Calculated properties

[GGA-PBEsol] copper (Cu) [Fm-3m, No. 225], Pt solute atom at the (100) surface, unreconstructed, with the step along [011], on the vicinal (9 -1 1) surface with terraces 11.4 Å wide, one Pt per 7.6 Å of step, relative to Pt in place of a top-layer Cu atom in the terrace's middle (remark: not checked against measurements): site energy E_site of an impurity substituting for a host Cu atom in the step-edge row = 0.04 eV, site energy for substitution of a top-layer Cu atom at the foot of the step = -0.26 eV, site energy as a step-attached adatom (extra Cu atom referenced to the bulk) = 0.65 eV, site energy of the solute adsorbed on the terrace, with a bulk reservoir for the extra copper atom = 1.22 eV
[r2SCAN ΔSCF on r2SCAN+rVV10 geometries] pristine InAs (110) facet, surface In atom (bonded to 3 As, and to Cl of the adsorbate; 0.3 Å below the adsorbate-free surface's top heavy atom) beside the adsorbed product of the step TiCl4 → TiCl3* + Cl*, coverage 0.64 per nm² (remark: its lab check passed, but had no case like this; the product may have lower forms): ΔBE(In 3d5/2) vs. the substrate peak = 0.10 eV, In 3d5/2 core-level shift excluding final-state screening, relative to the same line of the substrate = -0.17 eV, In 3d5/2 XPS shift due to final-state effects, measured from the substrate's own peak = 0.27 eV
[ωB97M-V on a saddle from the learned potential OrbMol-v2] protonolysis reaction IrClF5(g) + HCl(g) → IrCl2F4(g) + HF(g) (remark: not checked against measurements; DFT didn't confirm this saddle; strong spin-orbit coupling is left out): transition-state electronic energy relative to the separated reactants (quartet path, step 1 of 2) = 6.1 kJ/mol
[r2SCAN+rVV10] free-standing ZrO2 slab (parent phase: polar orthorhombic Pca21, orientation: (111), cation layers: 6), polar axis c, with 1 × (OH⁻ added on the positive face and H⁺ added on the negative face), doped with 2 La for Zr and 1 O vacancy per 46 Å² cell, dopants in the middle layers (remark: not checked against measurements; the doped film is only metastable; sensitive to the arrangement of H; its sign can depend on which middle layer the dopants took): doping-induced shift of the vacuum level at the positive polar face relative to that at the negative polar face = 0.31 eV
[LAK on r2SCAN geometries] amorphous InZnO_x (In/Zn = 1/5), O atom (bonded to 1 In and 3 Zn; 3.19 Å from the defect) at interstitial H (charge +1; as a hydroxyl; nearest metals Zn at 2.3 Å, Zn at 2.4 Å, Zn at 2.6 Å, Zn at 2.7 Å and Zn at 2.8 Å) (remark: such values missed their lab check; a learned potential made the glass; includes a lasting rearrangement of the glass): C_Q (e²qQ/h) of ¹⁷O = -0.78 MHz
[r2SCAN meta-GGA] gallium at the Σ13 (510)[001] symmetric tilt boundary of body-centered cubic Mo, one solute atom per 0.76 nm² (remark: this method missed its lab check): E_seg,min (from a bulk Mo substitutional site, negative if bound) = -0.67 eV
[rev-vdW-DF2//r2SCAN+rVV10] H/Ge(110) at a coverage of one H on every top-layer Ge atom, etch step (*Ge)(*GeH)2Ge(OCH3) + H2O(g) → (*Ge)(*GeH)Ge(OCH3)(OH) + *GeH2 (H2O breaking the Ge-Ge chain bond), 1.36 nm² cell (remark: r2SCAN+rVV10 missed its lab check on barriers): intrinsic activation barrier (referenced to the adsorbed reactants) = 1.99 eV, energy of the transition state with respect to the infinitely separated reactants = 1.74 eV, Ea,rev = 0.76 eV, overall energy barrier (largest rise from any state to a later one) = 1.99 eV
[HSE06 ΔSCF on r2SCAN+rVV10 geometries] hydroxylated monoclinic HfO2(001) surface (7.6 bridging OH/nm²), C atom (in C8H25N4Sn; bonded to 3 H and N; one of 8 alike) of reacted Sn(NMe2)4 (turned into C8H25N4Sn (with H from the slab, on Hf and O)), coverage 0.95 per nm² (remark: its lab check passed, but had no case like this; other products may be lower): binding energy Eb of the carbon 1s level with respect to the vacuum level of the surface without adsorbates (calibrated to one measured line) = 290.99 eV
[ωB97X-D3(BJ)] ligand-exchange pathway from WBr5 + Al(CH3)2Cl to WBr4Cl + Al(CH3)2Br in the gas phase: entropy of reaction at 298 K and 1 bar = 1.2 J/(mol K), vibrational zero-point term in ΔrH = 0.5 kJ mol⁻¹
[PBEsol ΔSCF on r2SCAN geometries] TiN(001)/a-HfO2/TiN(001) MIM structure, O atom (bonded to 2 Hf at 1.92 to 2.01 Å with an angle of 130°; 2.6 Å from the defect's centre; 4.2 Å into the amorphous HfO2 from the electrode's outer plane) at F on O's site (2.0 Å into the amorphous HfO2 from the electrode's outer plane) in a stack (remark: atoms' shifts narrowly missed their lab check; one small model of the interface; the stack has a lower, rebuilt form; the oxide's binding energies are probably too high): O 1s BE (vs. EF, calibrated to one measured line) = 530.88 eV
[HSE06 hybrid DFT] 4H-silicon carbide, substitutional As impurity at the Si site neighboring a substitutional Cl impurity at the C site, 4H polytype, charge -1, spin 1/2, on the hexagonal site of C and the hexagonal site of Si, about C1 symmetry, nucleus: Si with 3 C at 1.83 to 1.84 Å and 1 Cl at 2.40 Å, with the most spin (remark: the isotropic part lacks core polarization): ²⁹Si HFC Axx (principal value of smallest magnitude) = -47.9 MHz, ²⁹Si hyperfine parameter A2 (principal values ordered by magnitude) = -48.0 MHz, ²⁹Si principal hyperfine coupling constant of largest magnitude = -165 MHz
[PBEsol ΔSCF on r2SCAN+rVV10 geometries] hydroxylated monoclinic ZrO2(-111) surface (4.5 bridging OH/nm²), C atom (bonded to 2 F and C, and to O of the surface) of intact adsorbed hexafluorobutadiene, coverage 0.75 per nm² (remark: not checked against measurements): C 1s XPS chemical shift referenced to the C atom bonded to C and 2 F in the free C4F6 molecule = -0.62 eV
[r2SCAN meta-GGA] rhodium silicide (RhSi) [Pnma, No. 62], Fe impurity, rich limits set by the pure elements or spontaneous vacancies, ignoring other compounds (remark: this method missed its lab check; this route is in doubt): activation energy for Rh-vacancy-mediated diffusion at equilibrium under Rh-rich conditions, referenced to the most stable site = 6.19 eV, equilibrium Ea for Rh-vacancy-assisted diffusion from the ground-state site, Si-rich = 3.96 eV
[rev-vdW-DF2] pristine β-Si3N4(0001), band of the N-C stretch of CH3 bonded to N (mixed with the N-C stretch of CH2 bonded to C and N; the higher in wavenumber of 2 such; one mode per cell) at the reacting site after the step Hf(NEtMe)4 → Hf(NEtMe)3* + NEtMe*, 1.5 nm² cell (remark: the product may have lower forms): d_avg of the bonds involved in the stretching mode = 1.461 Å
[rev-vdW-DF2] an adlayer of cod on Al/Cu-terminated θ-CuAl2(101), 1.41 nm² cell, cod: 1,5-cyclooctadiene (remark: not checked against measurements; the surface itself rearranges; a forced packing, past saturation): mean adsorption energy (per adsorbate, negative for favorable adsorption) at a surface density of 5.0 nm⁻² = 1.78 eV
[LAK on r2SCAN geometries] non-crystalline In–Ga–Zn oxide with [In]:[Ga]:[Zn] = 1:2:1, Ga atom (bonded to 4 O; 2.93 Å from the defect) (the higher in coupling of 2 such) at an O vacancy holding one H (charge -1; as H on metal; the missing O was bonded to 2 Ga and 1 Zn; nearest metals Ga at 1.4 Å, Ga at 2.1 Å, Zn at 2.6 Å, Ga at 2.9 Å and Ga at 3.1 Å) (remark: such values missed their lab check; a learned potential made the glass; it may ionize in a larger cell; metals trap two of the electrons, and in HSE06 such forms are almost never as stable as charge +1; the sign means little, as η is near 1): ⁷¹Ga C_Q = 11.4 MHz